{"formula": "InGaAl2Sb4", "sg": "No. 111", "xc": "DFT (PBEsol)", "harmonic average of the effective mass of holes over crystal directions [m0]": 0.092}
{"formula": "Pb2ZrTiO6 (PZT 50/50)", "sg": "No. 123", "case": "at 7.5 GPa", "xc": "DFT (PBEsol)", "harmonic average of the effective mass of holes over crystal directions [m0]": 0.409}
{"formula": "ordered PbS0.5Se0.5", "sg": "No. 38", "xc": "LDA (VWN)", "harmonic average of the effective mass of holes over crystal directions [m0]": 0.212}
{"formula": "MgZnSSe", "sg": "No. 156", "case": "ε_biax = +3% in the (0001) plane", "xc": "TASK", "harmonic average of the effective mass of holes over crystal directions [m0]": 0.599}
{"formula": "TlGaS2 (thallium gallium sulfide)", "sg": "No. 140", "xc": "GLLB-SC", "harmonic average of the effective mass of holes over crystal directions [m0]": 0.822}
{"formula": "Rb2CaH4", "sg": "I4/mmm", "case": "-3% biaxial strain in the (110) plane, other dimensions held", "xc": "DFT (PBEsol)", "harmonic average of the effective mass of holes over crystal directions [m0]": 1.201, "energy relative to the unstrained structure [meV per atom]": 6.343, "mean biaxial stress (tension positive) [GPa]": -1.646}
{"formula": "Pb3Zr2SnO9", "sg": "No. 38", "case": "in the unit cell of Pb3Zr2TiO9", "xc": "DFT (PBE)", "harmonic average of the effective mass of holes over crystal directions [m0]": 0.744}
{"formula": "ordered W0.5Mo0.5S2", "sg": "No. 187", "xc": "DFT (LDA)", "harmonic average of the effective mass of holes over crystal directions [m0]": 0.682}
{"formula": "HfZrTi2S8", "sg": "P3m1", "xc": "optB88-vdW", "remark": "doubtful: the gap is so narrow that the bands may be inverted", "harmonic average of the effective mass of holes over crystal directions [m0]": 0.745}
{"formula": "ordered Ge0.25Si0.75O2", "sg": "No. 12", "case": "ε_biax = -0.75% in the (100) plane", "xc": "DFT (PBEsol)", "harmonic average of the effective mass of holes over crystal directions [m0]": 1.264, "energy relative to the unstrained structure [meV per atom]": 1.676, "mean biaxial stress (tension positive) [GPa]": -3.929}
{"formula": "InAgZr2O6", "sg": "No. 121", "case": "in the unit cell of InAgTi2O6", "xc": "DFT (PBE)", "harmonic average of the effective mass of holes over crystal directions [m0]": 2.378}
{"formula": "Li2TaNbO6", "sg": "No. 5", "case": "+0.5% uniaxial strain parallel to [010]", "xc": "DFT (PBE)", "harmonic average of the effective mass of holes over crystal directions [m0]": 1.566, "energy relative to the unstrained structure [meV per atom]": 0.076, "axial stress under uniaxial loading (tensile positive) [GPa]": 0.774}
{"formula": "CsCNTe", "sg": "No. 62", "xc": "PBE+D3(BJ)", "harmonic average of the effective mass of holes over crystal directions [m0]": 1.603}
{"formula": "In2Al3BN6", "sg": "No. 156", "xc": "DFT (PBE)", "remark": "doubtful: the gap is so narrow that the bands may be inverted", "harmonic average of the effective mass of holes over crystal directions [m0]": 0.530}
{"formula": "Sc4In3YN8", "sg": "Pm", "xc": "revTPSS", "harmonic average of the effective mass of holes over crystal directions [m0]": 0.587}
{"formula": "LiBiHf2O6", "sg": "No. 121", "case": "at 8 GPa", "xc": "DFT (PBEsol)", "remark": "doubtful", "harmonic average of the effective mass of holes over crystal directions [m0]": 1.082}